Relaxed structures from a DFT study of an As dangling bond (backed by two Ga) near the interface of Al2O3 on As-terminated GaAs(001)

They can include metastable forms and reference structures, such as a clean host or a free molecule. Learned potentials proposed many of the starting structures, and made any amorphous part.

A reaction's end (Al56As56FGa48H5O78), relaxed in r2SCAN:
244
Lattice="11.3358 0 0 0 11.3358 0 -0.0883 -0.3394 31.3893" pbc="T T T"
As 9.627 3.464 0.054
As 3.64 3.522 0.27
As 1.125 6.526 0.274
As 7.545 7.304 0.311
As 0.875 0.398 0.384
H 0.058 5.47 0.512
As 10.328 10.017 0.556
As 4.859 10.148 0.741
As 6.569 0.583 0.923
Ga 8.581 5.277 1.403
Ga 11.166 2.514 1.628
Ga 2.708 5.266 1.696
Ga 5.384 2.673 1.758
Ga 0.041 8.064 1.816
Ga 5.902 8.173 1.878
Ga 2.76 11.014 1.889
Ga 8.581 10.934 2.083
As 7.079 3.966 3.007
As 4.242 6.734 3.049
As 9.845 6.673 3.125
As 1.321 3.844 3.157
As 4.13 1.159 3.287
As 9.943 1.155 3.298
As 1.447 9.478 3.253
As 7.149 9.53 3.453
Ga 5.655 5.322 4.498
Ga 8.417 2.565 4.58
Ga 11.277 5.287 4.563
Ga 2.875 8.064 4.619
Ga 0.009 10.965 4.635
Ga 2.717 2.537 4.685
Ga 8.553 8.036 4.719
Ga 5.611 11.03 4.665
As 7.059 1.109 6.027
As 4.234 3.943 5.996
As 9.861 3.917 6.033
As 1.403 6.674 6.001
As 7.034 6.674 6.046
As 4.222 9.552 6.039
As 1.38 1.047 6.08
As 9.945 9.539 6.054
Ga 5.628 2.515 7.428
Ga 11.274 2.47 7.449
Ga 0.025 8.116 7.439
Ga 5.651 8.145 7.448
Ga 8.488 10.982 7.427
Ga 2.818 5.308 7.457
Ga 8.458 5.296 7.477
Ga 2.813 10.966 7.477
As 9.905 6.729 8.845
As 9.884 1.05 8.878
As 4.241 1.08 8.851
As 1.386 3.876 8.854
As 7.045 3.882 8.881
As 4.229 6.738 8.87
As 1.404 9.529 8.875
As 7.076 9.564 8.852
Ga 2.809 2.469 10.284
Ga 8.466 2.471 10.293
Ga 5.649 5.324 10.283
Ga 11.299 5.297 10.264
Ga 2.815 8.135 10.306
Ga 8.494 8.136 10.272
Ga 11.303 10.933 10.275
Ga 5.676 11.014 10.263
As 1.393 1.015 11.664
As 7.092 1.056 11.73
As 4.228 3.921 11.689
As 9.852 3.928 11.693
As 1.383 6.689 11.695
As 7.1 6.703 11.704
As 9.878 9.538 11.718
As 4.249 9.597 11.654
Ga 11.252 2.429 13
Ga 5.697 8.195 13.019
Ga 5.696 2.553 13.087
Ga 2.791 5.29 13.143
Ga 11.264 8.059 13.104
Ga 2.842 10.979 13.113
Ga 8.471 5.307 13.233
Ga 8.503 10.968 13.184
As 1.353 3.748 14.432
As 4.273 6.83 14.441
As 1.383 9.478 14.44
As 4.29 1.139 14.454
As 9.942 1.084 14.533
As 7.063 9.491 14.55
As 7.048 3.873 14.667
As 9.925 6.702 14.675
Ga 5.668 11.023 15.849
Ga 2.81 2.435 15.931
Ga 11.215 4.984 15.938
Ga 5.526 5.378 15.931
Ga 2.83 8.168 15.906
Ga 0.123 10.977 15.875
Ga 8.501 2.385 16.109
Ga 8.559 8.235 16.105
As 1.945 6.036 17.008
As 9.611 10.14 17.134
As 3.699 10.175 17.148
As 3.739 4.314 17.318
As 1.863 0.602 17.372
As 7.019 0.862 17.508
As 10.066 3.581 17.539
As 7.052 6.773 17.48
H 5.794 1.795 17.644
H 5.744 4.056 18.218
F 6.681 3.827 18.283
H 1.528 6.258 18.446
Al 8.616 5.208 18.633
Al 10.041 9.851 19.411
Al 4.237 10.279 19.502
O 9.722 6.122 19.684
Al 6.39 7.426 19.714
O 10.901 8.339 19.961
O 5.061 8.752 20.027
O 5.293 0.307 20.106
O 8.421 10.154 20.123
O 2.231 7.508 20.236
O 2.57 10.33 20.178
Al 7.265 0.139 20.268
O 2.71 1.997 20.278
O 8.183 4.4 20.267
Al 1.468 0.582 20.431
O 5.122 6.267 20.436
Al 1.188 9.087 20.397
O 0.061 10.665 20.412
O 8.233 1.632 20.544
O 5.435 3.26 20.481
Al 4.42 1.8 20.609
O 0.248 1.972 20.613
O 0.348 4.647 20.63
Al 3.939 7.565 20.706
Al 7.218 3.096 20.821
O 2.835 4.699 20.805
Al 1.54 5.927 20.792
O 7.74 7.766 20.788
Al 1.52 3.281 20.946
Al 9.883 4.78 20.942
Al 9.589 7.432 20.911
Al 4.576 4.725 21.168
Al 9.968 1.678 21.287
Al 7.873 9.254 21.861
O 9.707 3.276 22.091
O 7.201 10.935 22.112
O 9.756 6.084 22.181
O 9.604 8.915 22.153
O 1.064 9.069 22.174
O 1.758 0.623 22.298
O 4.378 1.7 22.377
O 3.766 7.721 22.442
Al 10.928 10.137 22.391
O 10.129 0.415 22.496
O 1.331 6.38 22.515
O 7 2.905 22.607
O 1.481 3.453 22.893
O 4.841 4.573 22.875
Al 3.387 0.385 23.041
Al 2.073 7.927 23.023
O 4.133 10.242 22.966
O 6.684 8.535 23.171
Al 4.942 8.81 23.271
Al 8.565 3.072 23.425
Al 5.45 2.588 23.47
Al 1.338 1.811 23.582
Al 7.512 0.232 23.747
Al 1.312 5.069 23.707
Al 9.538 5.948 23.901
O 8.63 1.558 24.244
O 11.206 10.349 24.195
O 6.011 0.936 24.377
O 8.493 4.523 24.374
Al 10.041 0.422 24.543
O 2.728 1.132 24.514
O 8.748 7.4 24.466
O -0.042 1.815 24.62
Al 4.602 5.07 24.605
O 2.754 5.613 24.604
O 8.654 10.423 24.563
O 11.1 5.377 24.652
O 2.06 8.496 24.679
Al 6.743 7.671 24.824
O 4.927 8.238 24.941
O 4.944 3.326 24.957
O 6.288 5.941 25.04
Al 9.114 8.898 25.345
Al 0.778 9.533 25.407
Al 7.505 4.901 25.848
Al 3.489 9 25.812
Al 5.612 0.362 26.012
O 4.248 10.594 25.963
Al 2.852 0.55 26.202
O 7.567 8.53 26.269
O 10.726 8.757 26.294
Al -0.021 1.994 26.402
Al 2.729 6.032 26.392
O 1.903 10.357 26.414
O 10.3 0.521 26.512
O 4.151 5.045 26.499
Al 10.822 5.124 26.48
O 8.999 5.63 26.62
Al 4.73 3.389 26.733
O 4.461 1.517 26.846
O 1.705 1.882 26.828
O 6.992 0.058 26.942
O 10.613 3.475 26.974
O 6.559 3.834 26.966
O 1.13 5.617 26.975
O 3.166 7.684 26.973
Al 7.707 8.404 27.994
Al 11.115 8.687 28.112
Al 10.328 0.319 28.283
O 3.759 3.156 28.428
Al 8.838 5.663 28.401
O 7.418 6.737 28.492
Al 1.724 2.365 28.575
O 9.403 8.602 28.622
Al 6.943 0.139 28.658
O 11.202 1.776 28.734
Al 6.817 3.573 28.74
O 10.549 5.518 28.698
O 1.041 7.626 28.69
O 0.191 10.343 28.671
Al 4.445 1.401 28.756
Al 2.962 7.711 28.767
O 8.485 4.026 28.885
Al 1.044 5.744 28.915
O 5.141 -0.236 29.003
O 6.239 1.933 28.998
O 8.803 0.012 29.124
O 2.66 0.891 29.07
Al 10.542 3.544 29.081
O 2.911 5.9 29.078
O 1.066 3.9 29.156
O 7.104 9.533 29.234
O 4.843 7.79 29.294
O 5.664 4.86 29.399
O 2.947 9.432 29.379
Al 3.906 4.493 29.636
Al 1.751 10.745 29.558
Al 6.107 6.569 29.744
Al 4.764 9.547 29.741
Al 8.798 9.724 29.966
H 6.859 0.41 30.856

A reaction's end (Al56As56FGa48H5O78), relaxed in r2SCAN:
244
Lattice="11.3358 0 0 0 11.3358 0 -0.0883 -0.3394 31.3893" pbc="T T T"
As 9.632 3.466 0.057
As 3.637 3.532 0.279
As 1.13 6.536 0.283
As 7.535 7.298 0.326
As 0.874 0.402 0.386
H 0.064 5.479 0.518
As 10.326 10.024 0.562
As 4.856 10.153 0.743
As 6.564 0.589 0.927
Ga 8.577 5.276 1.408
Ga 11.167 2.52 1.633
Ga 2.708 5.274 1.704
Ga 5.379 2.678 1.763
Ga 0.037 8.069 1.823
Ga 5.895 8.177 1.886
Ga 2.755 11.019 1.895
Ga 8.576 10.941 2.086
As 7.073 3.97 3.016
As 4.235 6.742 3.062
As 9.839 6.679 3.132
As 1.319 3.852 3.165
As 4.125 1.166 3.295
As 9.938 1.162 3.302
As 1.438 9.486 3.263
As 7.143 9.537 3.457
Ga 5.648 5.329 4.506
Ga 8.412 2.57 4.585
Ga 11.271 5.295 4.568
Ga 2.866 8.072 4.627
Ga -0.001 10.974 4.644
Ga 2.711 2.545 4.693
Ga 8.545 8.044 4.726
Ga 5.606 11.036 4.67
As 7.055 1.114 6.034
As 9.853 3.926 6.038
As 4.223 3.954 6.009
As 1.393 6.684 6.01
As 4.213 9.562 6.045
As 1.369 1.059 6.089
As 7.023 6.684 6.055
As 9.931 9.55 6.066
Ga 5.623 2.52 7.429
Ga 0.014 8.127 7.443
Ga 8.476 10.991 7.446
Ga 11.264 2.485 7.458
Ga 2.805 5.322 7.469
Ga 8.449 5.304 7.479
Ga 5.636 8.154 7.455
Ga 2.804 10.977 7.48
As 9.892 6.74 8.848
As 4.234 1.088 8.854
As 9.875 1.068 8.893
As 1.372 3.891 8.87
As 7.033 3.891 8.883
As 4.211 6.757 8.886
As 1.392 9.543 8.878
As 7.052 9.573 8.869
Ga 2.814 2.487 10.282
Ga 8.448 2.485 10.305
Ga 5.633 5.329 10.279
Ga 11.282 5.319 10.276
Ga 8.475 8.139 10.271
Ga 2.793 8.159 10.323
Ga 5.645 11.018 10.284
Ga 11.306 10.955 10.281
As 1.422 1.025 11.667
As 7.06 1.071 11.738
As 4.217 3.939 11.699
As 9.828 3.953 11.707
As 1.369 6.708 11.713
As 7.078 6.704 11.703
As 4.208 9.618 11.7
As 9.864 9.551 11.698
Ga -0.037 2.478 12.954
Ga 5.645 8.164 13.017
Ga 5.668 2.564 13.107
Ga 11.245 8.097 13.097
Ga 2.788 5.315 13.159
Ga 2.837 11.024 13.2
Ga 8.477 10.962 13.153
Ga 8.421 5.315 13.257
As 9.947 1.12 14.422
As 1.355 3.776 14.431
As 4.262 6.825 14.495
As 1.318 9.513 14.485
As 6.985 9.518 14.513
As 4.291 1.209 14.557
As 7.002 3.873 14.707
As 9.88 6.753 14.659
Ga 11.209 5.054 15.884
Ga 2.821 8.227 15.92
Ga 0.07 11.108 15.851
Ga 5.731 11.096 15.923
Ga 8.574 2.387 16.019
Ga 2.783 2.524 16.038
Ga 5.434 5.318 16.043
Ga 8.392 8.196 16.042
As 1.864 6.136 16.973
As 9.456 10.184 17.13
As 3.716 10.22 17.163
As 7.584 0.518 17.427
As 1.814 0.62 17.389
As 10.123 3.583 17.464
As 3.606 4.417 17.469
As 7.039 6.672 17.52
H 6.886 3.39 17.846
H 6.198 3.226 18.09
H 1.357 6.394 18.375
F 4.546 1.806 18.528
Al 8.723 5.202 18.598
Al 10.007 9.907 19.465
Al 4.291 10.278 19.527
O 9.77 6.117 19.683
Al 6.394 7.397 19.746
O 10.886 8.382 19.884
O 5.066 8.714 20.007
O 5.426 0.183 20.197
O 8.237 4.329 20.162
O 2.224 7.5 20.224
O 8.406 10.143 20.183
O 2.591 10.337 20.169
Al 4.463 1.837 20.255
O 2.667 2.011 20.317
Al 1.201 9.102 20.373
O 0.064 10.681 20.407
Al 7.246 0.098 20.461
Al 1.474 0.607 20.451
O 5.519 3.325 20.45
O 5.135 6.262 20.466
O 8.22 1.599 20.605
O 0.219 1.976 20.638
O 0.36 4.64 20.633
Al 3.936 7.548 20.701
Al 7.245 3.098 20.847
O 2.847 4.705 20.826
Al 1.554 5.917 20.799
O 7.764 7.743 20.796
Al 9.9 4.761 20.943
Al 9.614 7.431 20.895
Al 1.528 3.273 20.964
Al 4.596 4.703 21.153
Al 9.961 1.672 21.326
Al 7.896 9.199 21.924
O 9.691 3.282 22.107
O 9.644 8.888 22.148
O 1.065 9.059 22.148
O 4.435 1.719 22.215
O 9.749 6.074 22.169
O 7.253 10.877 22.224
O 1.764 0.602 22.305
O 3.764 7.729 22.436
Al 10.952 10.132 22.405
O 10.134 0.397 22.519
O 1.327 6.382 22.515
O 7.016 2.941 22.625
Al 3.461 0.436 22.944
O 1.485 3.452 22.904
O 4.841 4.555 22.87
Al 2.075 7.929 23.016
O 4.145 10.252 22.972
O 6.683 8.485 23.177
Al 4.941 8.814 23.27
Al 5.407 2.632 23.384
Al 8.564 3.072 23.456
Al 1.38 1.8 23.582
Al 1.322 5.068 23.705
Al 7.525 0.23 23.829
Al 9.547 5.949 23.894
O 11.219 10.327 24.2
O 8.654 1.557 24.274
O 6.005 0.937 24.37
O 8.51 4.53 24.392
O 2.808 1.155 24.47
O 8.765 7.399 24.469
Al 10.069 0.41 24.551
O -0.003 1.791 24.62
Al 4.605 5.059 24.6
O 11.109 5.38 24.646
O 2.764 5.613 24.6
O 8.679 10.413 24.611
O 2.063 8.482 24.677
Al 6.733 7.662 24.839
O 4.947 3.315 24.935
O 4.927 8.238 24.943
O 6.291 5.933 25.047
Al 9.126 8.881 25.373
Al 0.789 9.518 25.41
Al 3.492 9.006 25.809
Al 7.514 4.901 25.856
Al 5.615 0.37 26
O 4.263 10.591 25.972
Al 2.876 0.552 26.157
O 7.571 8.509 26.285
O 10.742 8.745 26.308
Al 0.004 1.99 26.398
Al 2.735 6.033 26.386
O 1.919 10.363 26.391
O 10.325 0.519 26.515
O 4.151 5.033 26.497
Al 10.831 5.121 26.467
O 9.011 5.63 26.634
Al 4.739 3.378 26.711
O 4.471 1.519 26.843
O 1.733 1.877 26.815
O 6.999 0.064 26.928
O 10.635 3.473 26.966
O 6.563 3.829 26.962
O 1.134 5.623 26.973
O 3.17 7.685 26.973
Al 7.715 8.391 28.01
Al 11.125 8.683 28.123
Al 10.346 0.323 28.282
O 3.755 3.147 28.429
Al 8.851 5.651 28.413
O 7.432 6.727 28.513
Al 6.953 0.138 28.645
Al 1.761 2.37 28.562
O 9.414 8.6 28.631
Al 4.453 1.392 28.746
O 11.226 1.777 28.73
Al 6.82 3.568 28.734
O 10.559 5.505 28.721
O 1.05 7.622 28.699
O 0.204 10.341 28.674
Al 2.97 7.71 28.767
O 8.49 4.013 28.885
Al 1.054 5.741 28.912
O 5.153 -0.242 28.997
O 6.244 1.928 28.996
O 8.815 0.019 29.116
O 2.674 0.891 29.08
Al 10.567 3.538 29.082
O 2.92 5.9 29.08
O 1.088 3.898 29.153
O 7.118 9.536 29.237
O 4.854 7.789 29.296
O 5.667 4.853 29.398
O 2.954 9.43 29.381
Al 3.908 4.487 29.633
Al 1.762 10.748 29.56
Al 4.77 9.546 29.741
Al 6.109 6.56 29.753
Al 8.811 9.736 29.962
H 6.854 0.416 30.861

A reaction's end (Al56As56FGa48H5O78), relaxed in HSE06 under constraints:
244
Lattice="11.3358 0 0 0 11.3358 0 -0.0883 -0.3394 31.3893" pbc="T T T"
As 9.625 3.477 0.03
As 3.62 3.525 0.268
As 1.104 6.517 0.255
As 7.554 7.346 0.301
As 0.863 0.412 0.375
H 0.042 5.466 0.529
As 10.336 10.047 0.555
As 4.86 10.174 0.74
As 6.56 0.597 0.912
Ga 8.588 5.308 1.378
Ga 11.17 2.552 1.615
Ga 5.384 2.699 1.743
Ga 2.712 5.294 1.681
Ga 0.042 8.085 1.791
Ga 5.903 8.197 1.871
Ga 2.755 11.041 1.88
Ga 8.579 10.963 2.072
As 7.078 4.002 2.983
As 4.238 6.765 3.035
As 1.322 3.879 3.145
As 9.842 6.704 3.107
As 1.439 9.505 3.236
As 4.127 1.19 3.271
As 9.943 1.19 3.28
As 7.144 9.564 3.442
Ga 11.273 5.325 4.549
Ga 5.654 5.355 4.483
Ga 8.415 2.604 4.56
Ga 2.873 8.101 4.606
Ga 0.004 10.999 4.62
Ga 2.715 2.571 4.675
Ga 8.552 8.071 4.707
Ga 5.606 11.067 4.65
As 7.054 1.153 6.009
As 4.227 3.986 5.984
As 9.853 3.958 6.017
As 1.395 6.717 5.986
As 7.026 6.713 6.034
As 4.214 9.594 6.025
As 9.936 9.582 6.044
As 1.371 1.087 6.068
Ga 11.265 2.517 7.438
Ga 5.625 2.56 7.414
Ga 2.81 5.357 7.446
Ga 0.021 8.162 7.428
Ga 5.643 8.19 7.435
Ga 8.478 11.031 7.415
Ga 8.454 5.339 7.466
Ga 2.807 11.011 7.466
As 4.238 1.127 8.838
As 1.374 3.929 8.843
As 9.899 6.777 8.833
As 7.06 9.617 8.841
As 9.869 1.104 8.869
As 7.033 3.933 8.872
As 4.213 6.797 8.861
As 1.393 9.581 8.866
Ga 2.812 2.53 10.262
Ga 8.447 2.521 10.291
Ga 5.637 5.386 10.267
Ga 11.29 5.351 10.261
Ga 2.804 8.197 10.308
Ga 8.486 8.193 10.251
Ga 11.294 10.993 10.262
Ga 5.658 11.06 10.265
As 1.4 1.076 11.635
As 7.07 1.104 11.735
As 4.221 3.985 11.675
As 9.827 3.988 11.688
As 1.375 6.747 11.694
As 7.078 6.781 11.683
As 9.862 9.598 11.699
As 4.225 9.661 11.676
Ga 11.266 2.495 12.959
Ga 5.68 8.255 13.034
Ga 5.671 2.608 13.084
Ga 2.802 5.362 13.142
Ga 11.253 8.132 13.086
Ga 2.821 11.067 13.134
Ga 8.427 5.384 13.21
Ga 8.481 11.007 13.181
As 1.337 3.832 14.399
As 1.357 9.553 14.44
As 9.975 1.118 14.472
As 4.234 1.26 14.489
As 4.295 6.869 14.47
As 9.871 6.794 14.637
As 7.02 9.572 14.586
As 7.018 3.946 14.654
Ga 5.671 -0.147 15.864
Ga 11.204 5.116 15.858
Ga 2.844 8.265 15.871
Ga 0.08 11.021 15.901
Ga 8.6 2.505 15.964
Ga 2.732 2.567 15.989
Ga 5.465 5.364 16.017
Ga 8.499 8.262 16.121
As 1.876 6.195 16.924
As 3.701 10.269 17.148
As 9.51 10.215 17.16
As 1.82 0.642 17.385
As 7.25 0.98 17.425
H 6.281 2.32 17.421
As 10.163 3.621 17.448
As 3.6 4.485 17.401
As 7.066 6.677 17.52
H 5.328 1.981 18.038
H 1.413 6.481 18.331
F 4.434 1.868 18.551
Al 8.726 5.186 18.593
Al 10.002 9.849 19.442
Al 4.254 10.232 19.518
O 9.748 6.086 19.713
Al 6.388 7.364 19.744
O 10.874 8.332 19.942
O 5.043 8.681 20.003
O 8.228 4.282 20.145
O 5.384 0.187 20.18
O 8.378 10.113 20.166
O 2.567 10.286 20.176
O 2.213 7.45 20.251
Al 4.447 1.783 20.445
O 2.678 1.958 20.353
Al 1.175 9.053 20.401
O 0.049 10.634 20.441
Al 7.24 0.071 20.47
Al 1.461 0.553 20.466
O 5.511 3.258 20.463
O 5.125 6.229 20.479
O 8.223 1.557 20.618
O 0.225 1.935 20.651
O 0.355 4.602 20.651
Al 3.926 7.513 20.713
O 2.843 4.653 20.843
Al 1.552 5.871 20.829
O 7.743 7.713 20.813
Al 7.258 3.057 20.856
Al 9.889 4.732 20.948
Al 9.595 7.398 20.925
Al 1.518 3.232 20.988
Al 4.594 4.669 21.164
Al 9.962 1.632 21.333
Al 7.877 9.173 21.92
O 9.676 3.245 22.099
O 9.735 6.032 22.19
O 9.614 8.864 22.166
O 1.053 9.018 22.174
O 7.231 10.853 22.224
O 1.761 0.57 22.325
O 4.426 1.673 22.285
O 3.759 7.7 22.447
Al 10.933 10.097 22.404
O 10.129 0.369 22.533
O 1.325 6.341 22.539
O 7.013 2.899 22.629
O 1.47 3.416 22.923
O 4.844 4.504 22.878
Al 3.433 0.387 22.998
Al 2.07 7.891 23.028
O 4.141 10.22 22.977
O 6.671 8.466 23.188
Al 4.933 8.783 23.285
Al 5.424 2.597 23.425
Al 8.563 3.038 23.458
Al 1.36 1.766 23.598
Al 1.309 5.032 23.732
Al 7.524 0.201 23.831
Al 9.538 5.911 23.917
O 11.206 10.295 24.205
O 8.65 1.527 24.276
O 6.009 0.916 24.381
O 8.493 4.492 24.392
O 2.783 1.125 24.494
O 8.758 7.369 24.477
Al 10.062 0.379 24.56
O -0.016 1.76 24.638
Al 4.6 5.027 24.608
O 2.762 5.577 24.607
O 8.672 10.389 24.614
O 11.098 5.344 24.67
O 2.06 8.454 24.683
Al 6.731 7.639 24.844
O 4.952 3.291 24.954
O 6.282 5.911 25.041
O 4.924 8.221 24.956
Al 9.124 8.855 25.367
Al 0.783 9.489 25.411
Al 3.482 8.989 25.815
Al 7.498 4.875 25.853
Al 5.605 0.352 26.011
O 4.253 10.576 25.972
Al 2.866 0.525 26.179
O 7.574 8.49 26.281
O 10.737 8.722 26.309
Al -0.008 1.957 26.417
Al 2.738 6.012 26.392
O 1.92 10.326 26.389
O 10.315 0.49 26.525
O 4.152 5.014 26.494
Al 10.824 5.099 26.505
O 8.992 5.596 26.621
Al 4.736 3.361 26.728
O 4.46 1.498 26.847
O 1.722 1.845 26.826
O 6.988 0.046 26.931
O 10.628 3.443 26.982
O 6.553 3.815 26.969
O 1.142 5.596 26.971
O 3.169 7.665 26.974
Al 7.718 8.38 28.006
Al 11.12 8.666 28.124
Al 10.338 0.295 28.291
O 3.767 3.135 28.425
Al 8.834 5.63 28.396
O 7.427 6.717 28.501
Al 6.946 0.116 28.644
Al 1.747 2.344 28.568
O 9.411 8.586 28.632
Al 4.452 1.379 28.748
O 11.222 1.75 28.727
Al 6.807 3.558 28.741
O 10.556 5.49 28.657
O 1.046 7.604 28.69
O 0.202 10.321 28.676
Al 2.963 7.695 28.765
O 8.472 4.007 28.887
Al 1.054 5.723 28.903
O 5.147 -0.256 28.996
O 6.237 1.914 28.994
O 8.806 -0.004 29.119
O 2.674 0.876 29.081
Al 10.567 3.518 29.063
O 1.081 3.878 29.143
O 2.916 5.886 29.074
O 7.114 9.522 29.224
O 4.842 7.78 29.301
O 5.664 4.85 29.41
O 2.944 9.415 29.385
Al 3.906 4.477 29.63
Al 1.757 10.735 29.563
Al 6.108 6.561 29.748
Al 4.757 9.536 29.743
Al 8.798 9.712 29.967
H 6.845 0.428 30.845

A reaction's end (Al56As56FGa48H5O78), relaxed in HSE06:
244
Lattice="11.3358 0 0 0 11.3358 0 -0.0883 -0.3394 31.3893" pbc="T T T"
As 9.627 3.468 0.029
As 3.623 3.525 0.268
As 1.107 6.513 0.261
As 7.546 7.326 0.31
As 0.864 0.401 0.38
H 0.044 5.459 0.524
As 10.332 10.038 0.555
As 4.858 10.161 0.742
As 6.556 0.586 0.919
Ga 8.581 5.289 1.381
Ga 11.168 2.536 1.615
Ga 5.379 2.687 1.748
Ga 2.708 5.281 1.687
Ga 0.036 8.07 1.797
Ga 5.897 8.179 1.874
Ga 2.753 11.025 1.885
Ga 8.574 10.948 2.075
As 7.075 3.981 2.995
As 4.234 6.748 3.046
As 9.836 6.686 3.114
As 1.319 3.86 3.15
As 1.434 9.489 3.245
As 4.125 1.173 3.279
As 9.94 1.173 3.285
As 7.141 9.545 3.446
Ga 5.649 5.334 4.491
Ga 8.411 2.58 4.569
Ga 11.269 5.304 4.554
Ga 2.865 8.08 4.615
Ga -0.003 10.981 4.627
Ga 2.71 2.551 4.682
Ga 8.545 8.051 4.713
Ga 5.604 11.045 4.657
As 7.054 1.124 6.022
As 9.851 3.934 6.026
As 4.223 3.962 5.997
As 1.391 6.692 5.999
As 7.021 6.691 6.043
As 4.211 9.57 6.034
As 1.367 1.065 6.078
As 9.93 9.56 6.054
Ga 5.622 2.529 7.42
Ga 11.262 2.494 7.449
Ga 0.014 8.137 7.434
Ga 5.636 8.162 7.446
Ga 8.475 11.001 7.436
Ga 2.805 5.33 7.46
Ga 8.448 5.312 7.472
Ga 2.803 10.986 7.473
As 4.233 1.098 8.848
As 9.893 6.749 8.841
As 9.874 1.077 8.887
As 1.371 3.9 8.864
As 7.032 3.899 8.879
As 4.21 6.767 8.881
As 1.391 9.552 8.873
As 7.051 9.583 8.862
Ga 2.813 2.497 10.279
Ga 8.447 2.494 10.303
Ga 5.632 5.339 10.276
Ga 11.282 5.328 10.273
Ga 8.475 8.15 10.266
Ga 2.792 8.168 10.321
Ga 5.645 11.027 10.28
Ga 11.305 10.965 10.278
As 1.421 1.034 11.667
As 7.06 1.078 11.74
As 4.216 3.949 11.699
As 9.827 3.963 11.707
As 1.369 6.717 11.714
As 7.081 6.713 11.7
As 4.207 9.629 11.699
As 9.862 9.563 11.698
Ga 11.298 2.487 12.956
Ga 5.649 8.175 13.013
Ga 5.667 2.572 13.108
Ga 11.243 8.106 13.098
Ga 2.789 5.325 13.164
Ga 2.837 11.034 13.202
Ga 8.476 10.97 13.161
Ga 8.421 5.324 13.259
As 9.947 1.127 14.432
As 1.354 3.785 14.437
As 4.268 6.836 14.493
As 1.317 9.524 14.486
As 6.985 9.525 14.522
As 4.289 1.216 14.561
As 7.004 3.881 14.71
As 9.876 6.766 14.664
Ga 11.205 5.067 15.888
Ga 2.822 8.234 15.912
Ga 0.069 11.114 15.86
Ga 5.729 11.105 15.93
Ga 8.573 2.397 16.027
Ga 2.781 2.531 16.041
Ga 5.438 5.326 16.042
Ga 8.388 8.203 16.055
As 1.876 6.143 16.959
As 9.444 10.198 17.139
As 3.7 10.236 17.161
As 7.586 0.523 17.434
As 1.823 0.62 17.396
As 10.13 3.588 17.471
As 3.603 4.434 17.46
As 7.042 6.666 17.529
H 6.876 3.404 17.828
H 6.193 3.237 18.089
H 1.393 6.431 18.36
F 4.537 1.815 18.546
Al 8.722 5.192 18.609
Al 9.991 9.899 19.476
Al 4.273 10.268 19.528
O 9.76 6.108 19.701
Al 6.378 7.388 19.753
O 10.868 8.376 19.889
O 5.042 8.698 19.997
O 5.414 0.169 20.198
O 8.237 4.315 20.168
O 2.205 7.479 20.241
O 8.389 10.132 20.186
O 2.572 10.318 20.17
Al 4.455 1.828 20.269
O 2.657 1.996 20.333
Al 1.182 9.089 20.384
O 0.051 10.669 20.419
Al 7.236 0.089 20.464
Al 1.465 0.593 20.466
O 5.516 3.315 20.465
O 5.119 6.253 20.476
O 8.213 1.586 20.613
O 0.211 1.962 20.65
O 0.354 4.628 20.649
Al 3.919 7.537 20.705
O 2.839 4.688 20.841
Al 1.55 5.898 20.826
O 7.746 7.736 20.804
Al 7.245 3.087 20.855
Al 9.597 7.422 20.906
Al 1.518 3.257 20.981
Al 9.893 4.754 20.955
Al 4.589 4.69 21.162
Al 9.953 1.662 21.337
Al 7.883 9.192 21.926
O 9.679 3.271 22.11
O 9.628 8.88 22.148
O 4.431 1.709 22.221
O 9.739 6.065 22.182
O 1.047 9.043 22.155
O 7.246 10.868 22.226
O 1.76 0.592 22.315
O 3.755 7.728 22.438
Al 10.937 10.121 22.407
O 10.128 0.386 22.526
O 1.322 6.37 22.535
O 7.011 2.93 22.629
O 1.471 3.441 22.918
O 4.836 4.538 22.877
Al 3.457 0.43 22.951
Al 2.068 7.921 23.018
O 4.131 10.244 22.979
O 6.671 8.482 23.183
Al 4.931 8.811 23.277
Al 5.402 2.629 23.383
Al 8.555 3.062 23.459
Al 1.373 1.787 23.589
Al 1.311 5.056 23.722
Al 7.524 0.223 23.828
Al 9.539 5.936 23.908
O 11.205 10.311 24.201
O 8.652 1.548 24.273
O 6.004 0.926 24.37
O 8.496 4.519 24.391
O 2.803 1.151 24.471
O 8.761 7.391 24.473
Al 10.063 0.4 24.554
O -0.005 1.772 24.63
Al 4.599 5.044 24.605
O 2.76 5.596 24.605
O 8.674 10.409 24.612
O 11.098 5.365 24.662
O 2.055 8.473 24.676
Al 6.726 7.659 24.84
O 4.954 3.305 24.937
O 4.922 8.24 24.947
O 6.282 5.931 25.045
Al 9.122 8.875 25.368
Al 0.782 9.508 25.407
Al 3.481 9.006 25.807
Al 7.5 4.895 25.851
Al 5.608 0.365 25.997
O 4.255 10.589 25.972
Al 2.873 0.542 26.154
O 7.573 8.503 26.282
O 10.738 8.739 26.307
Al 0.002 1.971 26.407
Al 2.735 6.025 26.386
O 1.921 10.348 26.379
O 10.32 0.508 26.519
O 4.147 5.022 26.49
Al 10.825 5.11 26.49
O 8.997 5.61 26.625
Al 4.739 3.37 26.71
O 4.465 1.512 26.84
O 1.731 1.859 26.816
O 6.986 0.058 26.926
O 10.636 3.456 26.977
O 6.554 3.828 26.963
O 1.137 5.611 26.969
O 3.167 7.679 26.968
Al 7.721 8.387 28.006
Al 11.123 8.678 28.119
Al 10.344 0.311 28.283
O 3.76 3.141 28.422
Al 8.839 5.635 28.401
O 7.432 6.725 28.506
Al 6.947 0.127 28.638
Al 1.762 2.358 28.558
O 9.415 8.596 28.629
Al 4.454 1.386 28.738
O 11.232 1.762 28.724
Al 6.806 3.566 28.733
O 10.557 5.493 28.675
O 1.046 7.614 28.691
O 0.203 10.333 28.672
Al 2.964 7.705 28.76
O 8.47 4.013 28.888
Al 1.055 5.733 28.899
O 5.151 -0.248 28.997
O 6.237 1.922 28.99
O 8.811 0.012 29.111
O 2.676 0.885 29.08
Al 10.578 3.527 29.061
O 1.09 3.888 29.14
O 2.917 5.897 29.073
O 7.122 9.533 29.225
O 4.846 7.788 29.297
O 5.66 4.856 29.403
O 2.945 9.424 29.381
Al 3.904 4.483 29.625
Al 1.759 10.746 29.557
Al 6.107 6.565 29.746
Al 4.757 9.543 29.74
Al 8.807 9.731 29.956
H 6.841 0.419 30.853
